Simulation summary

compound & system & method & remark & TS C···O distance (bond cleavage) [Å] & imaginary frequency of the transition state (magnitude, rigid slab) [1/cm] & net atomic Bader charges summed over the adsorbate in the transition state [e] & change in forward activation energy on including zero-point energy [eV] \\
\hline
the reaction CH3OH* → CH3* + OH* on Ir(111) precovered with 2.9 CH2CHCH2 per nm² & 1.03 nm² cell & rev-vdW-DF2 & the program warned about an electronic state; a lower path, on which other bonds change too, may exist & 2.29 & 377 & -0.31 & -0.14 \\